First-principles data

Pca21-phase ZrO₂ doped with 12.5% Y and 6.25% Ge (cation-site basis) and containing 3.12% compensating O vacancies (O-site basis), stress-free, one Zr₂₆Y₄Ge₂O₆₂ SQS, monodomain, 1 = long axis, 3 = polarization direction with fluorite as the nonpolar reference
functional: r²SCAN+rVV10
remark: not checked against measurements; the polar phase is strongly distorted
piezoelectric constant d31: 8.2 pm/V
piezoelectric constant d32: -3.7 pm/V
piezoelectric constant d15: 3.0 pm/V
piezoelectric constant d24: 16.6 pm/V

polar orthorhombic (Pca21) Hf0.5Zr0.5O2 with Y on 6.25% of the cation sites, Sc on 6.25% of the cation sites and compensating vacancies on 3.12% of the O sites, stress-free, one quasi-random Hf14Zr14Y2Sc2O62 cell, single domain, axis 1 the long one and 3 along the polarization as counted from fluorite
functional: r²SCAN
remark: not checked against measurements; the polar phase is strongly distorted
piezoelectric constant d31: 35.8 pm/V
piezoelectric constant d32: -15.7 pm/V
piezoelectric constant d15: 14.3 pm/V
piezoelectric constant d24: 19.3 pm/V

Pca2₁ Hf₀.₅Zr₀.₅O₂ with 12.5% Te on the cation sites, stress-free, one Hf₁₄Zr₁₄Te₄O₆₄ SQS, monodomain, 1 = long axis, 3 = polarization direction with fluorite as the nonpolar reference
functional: r²SCAN
remark: not checked against measurements
piezoelectric constant d31: -4.5 pm/V
piezoelectric constant d32: -1.1 pm/V
piezoelectric constant d15: -5.7 pm/V
piezoelectric constant d24: 7.8 pm/V

Hf₀.₅Zr₀.₅O₂ (polar orthorhombic, No. 29) doped with Al and Nb on 12.5% and 12.5% of the cation sites respectively, stress-free, one Hf₁₂Zr₁₂Al₄Nb₄O₆₄ SQS, monodomain, 1 = long axis, 3 = polarization direction with fluorite as the nonpolar reference
functional: DFT-LDA
remark: not checked against measurements; uncertain, as one strain is very soft
piezoelectric constant d31: -5.8 pm/V
piezoelectric constant d32: -1.7 pm/V
piezoelectric constant d15: -3.8 pm/V
piezoelectric constant d24: 15.2 pm/V

polar orthorhombic (Pca21) HfO2 with Ga on 12.5% of the cation sites and Nb on 12.5% of the cation sites, stress-free, one quasi-random Hf24Ga4Nb4O64 cell, single domain, axis 1 the long one and 3 along the polarization as counted from fluorite
functional: DFT-LDA
remark: not checked against measurements; uncertain, as one strain is very soft
piezoelectric constant d31: -6.5 pm/V
piezoelectric constant d32: -2.1 pm/V
piezoelectric constant d15: -5.5 pm/V
piezoelectric constant d24: 11.5 pm/V

Pca21-phase Hf₀.₅Zr₀.₅O₂ doped with 12.5% La and 6.25% Si (cation-site basis) and containing 3.12% compensating O vacancies (O-site basis), stress-free, one Hf₁₃Zr₁₃La₄Si₂O₆₂ SQS, monodomain, 1 = long axis, 3 = polarization direction with fluorite as the nonpolar reference
functional: r²SCAN+rVV10
remark: not checked against measurements
piezoelectric constant d31: -2.2 pm/V
piezoelectric constant d32: -3.9 pm/V
piezoelectric constant d15: 0.4 pm/V
piezoelectric constant d24: 7.7 pm/V

GaN (wurtzite), Sb content 33.3% of cation sites, stress-free, Ga₃₂Sb₁₆N₄₈ SQS supercell, one configuration, monodomain
functional: r²SCAN+rVV10
remark: this method missed its lab check
piezoelectric constant d31: 1.1 pm/V
piezoelectric constant d15: -1.1 pm/V

ZrO₂:Yb (Pca2₁, 12.5% cation-site substitution, 3.12% of O sites vacant for charge balance), stress-free, one Zr₂₈Yb₄O₆₂ SQS, monodomain, 1 = long axis, 3 = polarization direction with fluorite as the nonpolar reference
functional: r²SCAN
remark: not checked against measurements; uncertain, as one strain is very soft
piezoelectric constant d31: 1.2 pm/V
piezoelectric constant d32: -4.3 pm/V
piezoelectric constant d15: -1.6 pm/V
piezoelectric constant d24: 20.6 pm/V

wurtzite Zn0.67Mg0.33O with Sn on 2.08% of the cation sites and compensating vacancies on 2.08% of the cation sites, stress-free, one quasi-random Zn30Mg16SnO48 cell, single domain
functional: r²SCAN
remark: the same calculation in r2SCAN+rVV10 missed its lab check; uncertain, as one strain is very soft; linear only in small strains
piezoelectric constant d31: -11.0 pm/V
piezoelectric constant d15: -9.5 pm/V

wurtzite GaN alloyed with Ca and Nb at 33.3% and 16.7% of the cation sites, respectively, stress-free, Ga₂₄Ca₁₆Nb₈N₄₈ SQS supercell, one configuration, monodomain
functional: r²SCAN+rVV10
remark: this method missed its lab check; uncertain, as one strain is very soft
piezoelectric constant d31: -8.8 pm/V
piezoelectric constant d15: -6.9 pm/V

wurtzite AlN with Sb on 33.3% of the cation sites, stress-free, one quasi-random Al32Sb16N48 cell, single domain
functional: DFT-LDA
remark: the same calculation in r2SCAN+rVV10 missed its lab check; the gap is narrow, which makes responses unsure
piezoelectric constant d31: -0.7 pm/V
piezoelectric constant d15: 0.9 pm/V

Pca21-phase Hf₀.₅Zr₀.₅O₂ doped with 12.5% Al and 6.25% Si (cation-site basis) and containing 3.12% compensating O vacancies (O-site basis), stress-free, one Hf₁₃Zr₁₃Al₄Si₂O₆₂ SQS, monodomain, 1 = long axis, 3 = polarization direction with fluorite as the nonpolar reference
functional: HSE
remark: not checked against measurements; the polar phase is strongly distorted; uncertain, as one strain is very soft
piezoelectric constant d31: -8.4 pm/V
piezoelectric constant d32: -0.7 pm/V
piezoelectric constant d15: -25.9 pm/V
piezoelectric constant d24: 11.9 pm/V

Pca21-phase Hf₀.₅Zr₀.₅O₂ doped with 12.5% Gd and 6.25% Ce (cation-site basis) and containing 3.12% compensating O vacancies (O-site basis), stress-free, one Hf₁₃Zr₁₃Gd₄Ce₂O₆₂ SQS, monodomain, 1 = long axis, 3 = polarization direction with fluorite as the nonpolar reference
functional: HSE
remark: not checked against measurements; the polar phase is strongly distorted; a more distorted form of the stress-free polar phase is lower
piezoelectric constant d31: 6.1 pm/V
piezoelectric constant d32: -1.9 pm/V
piezoelectric constant d15: 3.3 pm/V
piezoelectric constant d24: 14.7 pm/V